First-principles data

| crystal | space group | functional | result |
|---|---|---|---|
| monoclinic SrIn2NpCl8 | P2/m, No. 10 | r²SCAN+rVV10 | quadrupole coupling size (In) 21.1 MHz; highest NQR line (In) 3.50 MHz |
| monoclinic La2OCl3 | C2/m, No. 12 | r²SCAN+rVV10 | nearest neighbours (La–O) 2.37 Å; nearest neighbours (La–Cl) 2.85 Å |
| orthorhombic Ir3InB2 | Pmma, No. 51 | DFT-r2SCAN | mean interband ε2 from 800 to 2500 nm 27 |
| Ta3Nb4Rh | P4/mmm | DFT-r2SCAN | bulk modulus 201 GPa |